DFT results

r2SCAN+rVV10 gives the band of the bend of OH bonded to Ga and Hf (mixed with the Hf-O stretch of O bonded to Ga and Hf; Hf-O stretch of OH bonded to Hf; one mode per cell) at the reacting site after the step Hf-O-H* + GaMe3 → Hf-O-GaMe2* + CH4 (earlier: HfCl4 binds at O-H and loses Cl as HCl, then H2O replaces the grafted group's Cl with OH, releasing HCl (three times)) on hydroxylated α-cristobalite SiO₂(101) (single silanols, 4.9 OH/nm²) (cell area 1.6 nm²) (remark: not checked against measurements; the product may have lower forms) a surface-normal component of the infrared intensity per cell of 3.8 km/mol.